TaRu2Al2Ge in I4/mmm by PET-OMat-S (machine-learned potential) => second-order elastic constant C44 81.30 GPa, Poisson's ratio (Voigt–Reuss–Hill average) 0.301, polycrystalline longitudinal sound velocity 5.562 km s⁻¹, aggregate shear-wave velocity VS 2.968 km s⁻¹, Debye temperature (elastic) 403.4 K
Ta5Mo in Cmmm, at 16 GPa by r2SCAN => mean atomic volume 16.5 A^3/atom
SnH₃Br in Cmc2₁, No. 36 by GLLB-SC => conduction-band effective mass 0.55 m_0
BaSrNH in Cm, No. 8, (010) in-plane biaxial strain of +2% by PBEsol => mean atomic volume 21.0 A^3/atom
C₂H₆Cl₂STe in P2₁, No. 4 by HSE06+D3 => ρ_calc 2.316 g/cc, average nearest-neighbor distance 1.508 Å, lattice constant a 6.713 Å, lattice constant b 6.899 Å, unit-cell parameter c 8.154 Å, β (conventional cell) 98.23 deg
BiZnPTe in R-3m, +0.5% biaxial strain in the (0001) plane by rev-vdW-DF2 => mean atomic volume 26.3 A^3/atom
C₅H₈Te₃ in C2/c, No. 15 by HSE06+D3 => conduction-band effective mass 1.02 m_0
antiperovskite Sr₃GeO in Pnma, No. 62 by r2SCAN => n(193 nm) 1.230, absorption index k at 193 nm 1.283